At the rev-vdW-DF2//r2SCAN+rVV10 level, the reaction BH2* → BH* + H* (decomposition of an adsorbed fragment; the group's H moves to a surface Ge atom that is two bonds from its site, and its B atom bonds to a surface Sn atom that is bonded to its site) at the two atoms of one dimer (Ge-BH2 and Sn-H) on otherwise bare Ge(001)-(2×1) (in-plane supercell area 2.56 nm²) (remark: r2SCAN+rVV10 missed its lab check on barriers; the surface rearranged as it relaxed) shows a forward reaction barrier, Ea,fwd of 1.66 eV and a reverse barrier height Eb,rev of 0.75 eV. According to B2GP-PLYP-D3(BJ)//ωB97X-D3(BJ), the gas-phase dissociative electron attachment e⁻ + Si(iBu)Cl3 → SiCl3⁻ + iBu (remark: not checked against measurements) has a minimum energy thermochemically required for the reaction at 0 K of 1.00 eV. According to RPBE//r2SCAN+rVV10, the removal of one surface atom as GaCl3(g) on formerly bare GaN(10-10) after exchanging 4.1 N per nm² for Cl at 3 Cl per N (0.99 nm² slab cell) (remark: not checked against measurements; a rebuilt layer, which a real surface needn't reach; an upper bound) has a lowest-energy removal cost among the sites examined, any ligands taken off the surface of -0.07 eV. At the CCSD(T)//ωB97X-D3(BJ) level, the gas-phase dissociative ionization e⁻ + YH2(OH) → YH2 + OH⁺ + 2 e⁻ (remark: not checked against measurements) shows a minimum energy thermochemically required for the reaction at 0 K of 18.65 eV. At the r2SCAN+rVV10 level, Ti-alloyed polar Pca2₁ HfO2 with Ti on 6.25% of cation sites (unstressed, one Hf30Ti2O64 SQS, uniform polarization inversion, SA-type oxygen displacement across the cation planes, Pbcm structure on the path) shows a mean displacement of the anion sublattice relative to the cation sublattice of 0.690 angstrom and an effective charge of an anion over its travel of -2.04 e. According to PBE0-D3(BJ)//ωB97X-D3(BJ), the gas-phase dissociative electron attachment e⁻ + SiMe(OEt)3 → SiMe(OEt)2 + OEt⁻ (remark: not checked against measurements) has a minimum energy thermochemically required for the reaction at 0 K of 3.45 eV. According to r2SCAN ΔSCF on r2SCAN+rVV10 geometries, a Cl atom (bonded to Mo, and to 2 Ru of the surface; one of 2 alike) of intact adsorbed MoOCl4 on clean RuAl(110) surface (1.00 nm⁻² coverage) (remark: not checked against measurements; at best metastable, as a reacted form is lower) has a Cl 2p3/2 BE shift (after adding the work function of the surface without adsorbates, reference: Cl attached to Mo in MoOCl4 vapor) of -2.22 eV, an initial-state contribution to the Cl 2p3/2 core-level shift relative to Cl bonded to Mo in gas-phase MoOCl4, with the work function of the adsorbate-free surface added of 0.30 eV and a screening term in ΔEB(Cl 2p3/2) relative to Mo-bound Cl in MoOCl4(g), with the adsorbate-free work function φ added to the Fermi-referenced EB of -2.52 eV. At the DD-RSH-CAM level, a Ru_Hf center in monoclinic HfO2 (space group P2_1/c, No. 14) shows a ZPL position for electron capture by a center of charge 0 of 3.52 eV, a Franck–Condon relaxation energy on electron trapping by the 0 charge state of 0.94 eV, a mean phonon energy ħω for electron capture at q = 0 of 79 meV, a S (Huang–Rhys, lower bound) for e⁻ capture at q = 0 of 11.8, a classical electron capture barrier ΔEb (initial charge 0) of 1.77 eV and a free-to-bound emission peak (radiative electron capture, initial q = 0) of 2.58 eV. According to DFT-HSE06, a Si dangling bond (backed by two Si and one O) near the interface of SiO2 on Si(001) under 1.5% biaxial tension (z = 0.8 Å into Si, with z = 0 at interface 2) (remark: one site in one model; shallow levels aren't counted) has a ground-state charge state in the p-type limit (EF at the Si VBM) of 1 e and a stable charge q with the Fermi energy at the bottom of the Si conduction band of 0.00 e. According to DFT-HSE06, interstitial Zr in diamond cubic Si (space group Fd-3m) (charge +1, spin 3/2, about Td symmetry, nucleus: Si with 4 Si at 2.32 to 2.35 Å, 4.84 Å from the atom with the most spin, mean of 4 alike) has an atomic spin population (Voronoi partitioning) of 0.016 electrons, a l = 0 projected spin population in the atom's PAW sphere of 0.003 electrons, a PAW-sphere p spin population of the atom of 0.001 electrons and an atomic d spin population ρd (PAW sphere) of 0.002 electrons. According to rev-vdW-DF2//r2SCAN+rVV10, the reaction In(NMe2)2* + F* + HNMe2(g) → In(NMe2)3* + HF(g) at a top In atom (originally bonded to 6 F) on (01-12) surface of InF3 (1.17 nm² slab cell) (remark: not checked against measurements; a state may be metastable) has an energy of reaction for ligand uptake of 0.60 eV. At the rev-vdW-DF2 level, the surface reaction SiHCl2_ads → SiCl2_ads + H_ads on single-crystal Rh(111) (remark: the saddle is mainly another motion than the bond's breaking) shows a Si-H separation at the saddle point for the dissociating bond of 1.50 angstrom, a magnitude of the imaginary vibrational wavenumber at the saddle point, slab kept rigid of 99 1/cm, a net atomic Bader charges summed over the adsorbate in the transition state of 0.14 e and a zero-point energy contribution to the forward activation barrier of -0.02 eV. According to r2SCAN+rVV10, the etch step (*O)3HfF + HF(g) + H2O(g) → (*O)2HfF2···*OH + H2O(g) (HF adding across the Hf-O back bond, with H2O as the proton's relay; Hf in place of the reacting Si atom) on α-cristobalite SiO2(101) surface with 4.9 single silanols/nm² (A_cell = 1.63 nm²) (remark: this method missed its lab check on barriers; a better way to the gas may need less; no saddle was found) has a largest forward energy span between any two states of the reaction profile, including desorption of 0.88 eV. According to scalar-relativistic MP2, the Na–S pair (neutral atoms, isolated) (zero of energy at infinitely separated atoms, lowest electronic state obtained) (remark: not checked against measurements) has an interaction energy ΔE_int at 0.125 Å of 9076.0 eV, an interaction energy ΔE_int at 0.15 Å of 6691.9 eV, an interaction energy ΔE_int at 0.2 Å of 3941.0 eV, an interaction energy ΔE_int at 0.25 Å of 2478.6 eV, an interaction energy ΔE_int at 0.3 Å of 1648.6 eV and an interaction energy ΔE_int at 0.35 Å of 1156.0 eV. At the transition-state theory on HSE06-D3(BJ)//r2SCAN+rVV10 level, the reaction Ge-H* + GeH4 → Ge-GeH3* + H2 on dimerized Ge(100)-(2×1) surface saturated with one H atom per dimer atom (1.28 nm² supercell, gas pressure 10 Pa) (remark: not checked against measurements; other bonds change too) shows a log10 of the desorption rate constant of the gaseous product in s⁻¹ at 250 °C of 12.1. At the B2GP-PLYP-D3(BJ)//ωB97X-D3(BJ) level, the gas-phase dissociative electron attachment e⁻ + Si2Me6 → SiMe3⁻ + SiMe3 (remark: not checked against measurements) shows a minimum energy thermochemically required for the reaction at 0 K of 2.61 eV. According to ωB97M-V//ωB97X-D3(BJ), the gas-phase dissociation InMe2(PH3) → InMe(PH3) + CH3 (remark: not checked against measurements) has a bond dissociation energy at 0 K of 1.19 eV. At the r2SCAN+rVV10 with HSE06 band edges level, a N_i center in wurtzite CdSe (space group P6_3mc, No. 186) (remark: a lower state may be missing) shows a zero-phonon energy for hole capture at a centre of charge 0 of 0.88 eV, a relaxation energy for hole capture in charge state 0 of 0.47 eV, a mean phonon energy of the q → q + 1 hole-capture transition with q = 0 of 39 meV, a classical energy barrier for hole capture by multiphonon emission at charge 0 of 0.09 eV and a luminescence band width at room temperature for capture of a hole by the defect with charge 0 of 0.40 eV. At the DFT-HSE06 level, Se on O's site in InGaZnO4 (space group P2/m) (Ga and Zn ordered in rows, charge +1, spin 1/2, on the O site with 2 Ga and 2 Zn at a mean 2.03 Å, about Cs symmetry, nucleus: In with 6 O at 2.13 to 2.25 Å, 4.65 Å from the atom with the most spin, mean of 2 alike) (remark: this charge is never the stable one; the isotropic part lacks core polarization) shows a ¹¹⁵In hyperfine A-tensor eigenvalue with the smallest absolute value of -16.5 MHz, an A(¹¹⁵In) principal value (second largest in magnitude) of -18.6 MHz and a largest-magnitude principal value of the ¹¹⁵In hyperfine tensor of -18.8 MHz. According to PBEsol on HSE06 geometries, a Cu_In center in bixbyite In2O3 (charge +1, spin 3/2, on the In site with 6 O at a mean 2.18 Å, about C1 symmetry, nucleus: Cu with 6 O at 1.99 to 2.08 Å, part of the defect and with the most spin) (remark: transition-metal guests' couplings missed their lab check; the ground state is unsure; not a gapped ground state in this method; much of the isotropic part may be the PAW potential's error; the orbital term is left out, and may be large) has an A_iso(⁶³Cu) of -131 MHz. At the rev-vdW-DF2 level, the reaction H2O* + Cl* → HCl* + OH* on Si-terminated Mo5Si3(110) (remark: this method missed its lab check; the top lies below the separated reactants or products) shows a barrier height from the separately adsorbed reactants of 0.76 eV. At the r2SCAN+rVV10 level, tetragonal (P42/nmc) ZrO2 with N on 3.12% of the anion sites and H on 3.12% of the anion sites (fully relaxed Zr32O60N2H2 supercell) (remark: this method missed its lab check) shows an average clamped static dielectric constant of 45.1, a smallest principal static relative permittivity, strain-clamped of 19.7, an intermediate principal low-frequency dielectric constant at constant strain, ionic plus electronic of 57.2 and a largest principal static dielectric constant at fixed strain of 58.5. According to rev-vdW-DF2, the surface reaction SiHF2_ads → SiHF_ads + F_ads on single-crystal Mo(321) (remark: this method missed its lab check) has an energy barrier for the surface reaction from the adsorbed initial state of 0.33 eV. At the DFT (LDA) level, antipolar Pbca Hf0.5Zr0.5O2 co-doped with 6.25% Gd on the cation sublattice and 3.12% F on the anion sublattice (relaxed lattice parameters and positions (zero stress), one Hf15Zr15Gd2O62F2 SQS, no configurational averaging) (remark: not checked against measurements; 4f levels left out) shows a calculated band gap (counting any defect levels) of 3.98 eV. At the rev-vdW-DF2 level, the formation of tmm* and O* from CH2C(CH2)CH2O* on the (10-15) surface of ruthenium (tmm: trimethylenemethane) (remark: this method missed its lab check) shows an energy barrier for the surface reaction from the adsorbed initial state of 0.76 eV. According to r2SCAN+rVV10, pseudomorphic Mg on bare TiN(111), ending in Ti (2 monolayers) (remark: the slab's magnetism may be an artefact) has a surface work function of 4.09 eV, a shortest bond from the contact layer to a substrate Ti atom of 3.03 angstrom and a magnitude of the Hirshfeld spin moment per top-layer atom of 0.00 Bohr magnetons. According to r2SCAN+rVV10, the reaction Si-O + NH3 → Si-NH2 + H-O of one molecule with one Si-O bond in amorphous SiOₓ with x = 1.75 (modelled as Si40O70) (mean over 3 typical bonds) (remark: barely checked against measurements; the glass is a bond-switching model; probably about 0.2 eV too low, to judge by coupled cluster on molecules; at some sites the attacked bond doesn't fully break) has a TS energy (relative to the isolated molecule and bare glass) of 1.86 eV. According to transition-state theory on ωB97M-V//PBE0-D3(BJ), the gas-phase reaction SiMe2(NMe2)2 + HF → SiMeF(NMe2)2 + CH4 (remark: not checked against measurements; the barrier from the reactants' complex may be much higher) has a base-10 logarithm of the per-molecule reaction rate in s⁻¹ at 200 °C and p(co-reactant) = 100 Pa of -12.6, a base-10 logarithm of the per-molecule reaction rate in s⁻¹ at 300 °C and p(co-reactant) = 100 Pa of -10.0 and a base-10 logarithm of the per-molecule reaction rate in s⁻¹ at 400 °C and p(co-reactant) = 100 Pa of -8.2. According to RPBE//rev-vdW-DF2, the splitting of CHNH* into CH* and NH* on the tetragonal WSi2(112) surface with silicon as the outermost layer (remark: the surface itself rearranges) has an energy barrier for the surface reaction from the adsorbed initial state of 0.98 eV. According to DFT-r2SCAN, interstitial tungsten (W_i) diffusion in trigonal V2N (space group P-31m, No. 162) has a Bader charge of W in the lowest-energy configuration of -0.10 e, a W magnetic moment in the lowest-energy configuration of 0.0 Bohr magnetons, a ΔV_rel (ground state) of 17.3 Å³, a minimum W-N distance in the ground state of 2.04 angstrom and a minimum W-V distance in the ground state of 2.60 angstrom. According to ωB97M-V//ωB97X-D3(BJ), the gas-phase dissociation HfEt(NMe2)⁻ → HfEt⁻ + NMe2 (remark: not checked against measurements; more diffuse functions might bind the anion more) has a dissociation energy at 0 K of 4.08 eV. According to DFT-r2SCAN, vacancy-mediated iron diffusion in cubic TiN (space group Fm-3m, No. 225) (substitutional on the N site, paired with a N vacancy, chemical potentials limited by the elemental phases or spontaneous vacancy formation, competing compounds neglected) (remark: this method missed its lab check; diffusion in real samples may be far faster) has an activation energy for diffusion including vacancy formation in the titanium-rich limit of 2.46 eV and an activation energy for diffusion including vacancy formation in the nitrogen-rich limit of 4.68 eV.